DFT results

Hf3Co2Rh [Cmmm]; r2SCAN; 5d orbital population per Hf atom (occupied states) 3.1; band center ε_5d − EF of occupied Hf states -2.79 eV; 3d orbital population per Co atom (occupied states) 7.7; band center ε_3d − EF of occupied Co states -2.60 eV; 4d orbital population per Rh atom (occupied states) 8.2; band center ε_4d − EF of occupied Rh states -3.52 eV